| Crystal | Theory | Remark | Energy to replace one cobalt atom with boron, referred to gaseous BH3 less 3/2 H2 and to ferromagnetic solid cobalt [eV] | Energy change on moving the impurity to this site from an equivalent site 4.0 Å below the surface [eV] |
|---|---|---|---|---|
| B in place of one Co atom in the top plane of the ferromagnetic Co(0001) surface | RPBE on rescaled rev-vdW-DF2 geometries | the same calculation in rev-vdW-DF2 missed its lab check on pure metals | -0.30 | -0.56 |